DFT results

RhAl2 (I4/mmm) by r²SCAN => lattice parameter a 3.174 Å, c lattice constant 8.303 Å, calculated density 6.229 g/cm³, average nearest-neighbor distance 2.607 Å, average distance between Rh and its 14 nearest neighbours 2.800 Å
CsTe4 (P21/c), neutral cesium-site vacancy, 40-atom supercell by r²SCAN => mean radial shift ⟨Δr⟩ of the defect's first neighbours (negative if inward) -0.005 Å, largest displacement magnitude among host-lattice atoms 0.154 Å
ordered Hf0.6Zr0.4N (I4/mmm), boron substituting for nitrogen (next to 1 Hf and 5 Zr), 1-in-25 replacement by r²SCAN => substitution energy 2.23 eV
CN (Pnnm), gallium substituting for carbon, 1-in-32 replacement by GAM (remark: doubtful: it includes the strain energy of another functional's geometry) => substitution energy 5.12 eV
CsLiCu2Br4 (I222) by r²SCAN => atomic volume 32.3 Å^3/atom
ordered Ba0.8Sr0.2Zn (P4/mmm), (110) face, film thickness 11.2 Å by HSE12s => computed bandgap energy 0.00 eV
Ga3Al2P2Sb3 (Cm), neutral Ga-on-Al antisite (next to 3 P and 1 Sb), 30-atom cell by B1WC => computed widest band gap in the vicinity of the Fermi level 1.263 eV, computed energy gap between occupied and unoccupied states 1.263 eV
Au3Lu3Sb4 (I-43d), phosphorus substituting for antimony, 1-in-16 replacement by r²SCAN => computed widest band gap in the vicinity of the Fermi level 0.799 eV, computed energy gap between occupied and unoccupied states 0.799 eV
In3Rh7 (P-1), neutral indium-site vacancy (next to 12 Rh), 30-atom host supercell, In-rich regime by PET-OMAD-S (machine-learned potential) => defect formation enthalpy ΔHf 3.20 eV
InO3Ta (C2/m) by HSE => computed smallest direct gap 2.304 eV
Rh5W4Zn (P4/mmm), (110) face, film thickness 5.8 Å by HSE => vacuum work function 4.65 eV
dititanium nitride (P-31m), (10-11) face, film thickness 12.9 Å by HSE => vacuum work function 2.87 eV